Formula  Symmetry  Method  Calculated smallest direct gap [eV]
Mo5S7SeTe2  Cm, #8  rev-vdW-DF2  1.301